Computed values

According to r2SCAN+rVV10, CsTbS2 (R-3m) has an rms vibrational amplitude of cesium along a single axis at T = 298 K of 0.125 Å, an rms vibrational amplitude of terbium along a single axis at T = 298 K of 0.086 Å and an rms vibrational amplitude of sulfur along a single axis at T = 298 K of 0.093 Å.

According to r2SCAN+rVV10, 3R-MoS2 (R3m) has an rms vibrational amplitude of molybdenum along a single axis at T = 298 K of 0.065 Å and an rms vibrational amplitude of sulfur along a single axis at T = 298 K of 0.076 Å.

According to r2SCAN+rVV10, rhombohedral La3 Rb4 S8 Y1 (R-3m) has an rms vibrational amplitude of rubidium along a single axis at T = 298 K of 0.128 Å, an rms vibrational amplitude of lanthanum along a single axis at T = 298 K of 0.090 Å, an rms vibrational amplitude of yttrium along a single axis at T = 298 K of 0.091 Å and an rms vibrational amplitude of sulfur along a single axis at T = 298 K of 0.100 Å.

According to r2SCAN+U, norbergite-type Fe3BO6 has an rms vibrational amplitude of iron along a single axis at T = 298 K of 0.064 Å, an rms vibrational amplitude of boron along a single axis at T = 298 K of 0.064 Å and an rms vibrational amplitude of oxygen along a single axis at T = 298 K of 0.069 Å.

At the r²SCAN level, Fe3Ni4 (Immm) shows an rms vibrational amplitude of iron along a single axis at T = 298 K of 0.070 Å and an rms vibrational amplitude of nickel along a single axis at T = 298 K of 0.070 Å.

At the r2SCAN+U level, rhombohedral Fe1 Ni2 O6 Ta1 (R3) shows an rms vibrational amplitude of nickel along a single axis at T = 298 K of 0.066 Å, an rms vibrational amplitude of iron along a single axis at T = 298 K of 0.064 Å, an rms vibrational amplitude of tantalum along a single axis at T = 298 K of 0.056 Å and an rms vibrational amplitude of oxygen along a single axis at T = 298 K of 0.071 Å.

At the r2SCAN+U+rVV10 level, trigonal sodium hexachloromolybdate(III) (Na3MoCl6) (P-31c) shows an rms vibrational amplitude of sodium along a single axis at T = 298 K of 0.162 Å, an rms vibrational amplitude of molybdenum along a single axis at T = 298 K of 0.126 Å and an rms vibrational amplitude of chlorine along a single axis at T = 298 K of 0.159 Å.

At the r2SCAN+rVV10 level, GeS (P21/m) shows an rms vibrational amplitude of germanium along a single axis at T = 298 K of 0.119 Å and an rms vibrational amplitude of sulfur along a single axis at T = 298 K of 0.116 Å.

At the r²SCAN level, tetragonal Al2 O6 W1 (P4_2/mnm) shows an rms vibrational amplitude of aluminum along a single axis at T = 298 K of 0.060 Å, an rms vibrational amplitude of tungsten along a single axis at T = 298 K of 0.049 Å and an rms vibrational amplitude of oxygen along a single axis at T = 298 K of 0.063 Å.

According to r2SCAN+rVV10, BaY2S4 (Cmcm) has an rms vibrational amplitude of barium along a single axis at T = 298 K of 0.101 Å, an rms vibrational amplitude of yttrium along a single axis at T = 298 K of 0.085 Å and an rms vibrational amplitude of sulfur along a single axis at T = 298 K of 0.096 Å.

At the r²SCAN level, tetragonal As2 Ba2 Mn1 O2 Zn2 (I4/mmm) shows an rms vibrational amplitude of barium along a single axis at T = 298 K of 0.091 Å, an rms vibrational amplitude of manganese along a single axis at T = 298 K of 0.104 Å, an rms vibrational amplitude of zinc along a single axis at T = 298 K of 0.105 Å, an rms vibrational amplitude of arsenic along a single axis at T = 298 K of 0.090 Å and an rms vibrational amplitude of oxygen along a single axis at T = 298 K of 0.100 Å.

According to r²SCAN, tetragonal F5 H4 K1 (I4_1/a) has an rms vibrational amplitude of potassium along a single axis at T = 298 K of 0.177 Å, an rms vibrational amplitude of hydrogen along a single axis at T = 298 K of 0.217 Å and an rms vibrational amplitude of fluorine along a single axis at T = 298 K of 0.213 Å.